First-principles data

| Crystal | Theory | Remark | Thermochemical threshold energy at 0 K [eV] |
|---|---|---|---|
| dissociative attachment of a free electron to RhF5 (gas phase, products RhF4⁻ and F) | r²SCAN-D4//ωB97X-D3(BJ) | not checked against measurements | -2.52 |